DFT results

[DD-RSH-CAM] Ge4Se3S (P-1), W interstitial defect, an ordered alloy (remark: a lower state may be missing; a charge may not be stable; a further charge may be stable; this method missed its lab check): highest stable charge = 4 e, lowest stable charge = -3 e
[r²SCAN with HSE06 band edges] rutile GeO2 (P42/mnm), substitutional Nb impurity at the Ge site (remark: a further charge may be stable; this method missed its lab check): highest stable charge = 1 e, lowest stable charge = 0.00 e